Simulation summary

Task: estimate the r2SCANh result for triclinic SnAl₃CuAs₄Se (P1, No. 1).
Answer: enthalpy of formation -0.4 eV per atom

Q: What does r2SCAN give for monoclinic Be₂Os₂SiP (C2, No. 5)?
A: The enthalpy of formation is -0.3 eV per atom.